DFT results

tetragonal Y₅LuRu₄Ni₂ intermetallic in I4/mmm was studied in vdW-DF2, where its density of states within about 0.4 eV of the Fermi level equals 0.526 states/eV per atom.